Computed values

formula; space group; functional; lowest Γ-point phonon frequency excluding acoustic modes (imaginary reported as negative) [1/cm]; mean high-frequency relative permittivity; average κL at 300 K [W/m·K]; average lattice thermal conductivity of the isotopically pure crystal at 300 K [W/m·K]; polarization-averaged long-wavelength refractive index
Al3P2As; Imm2, No. 44; PBEsol; 105.9; 8.733; 40.97; 40.97; 2.955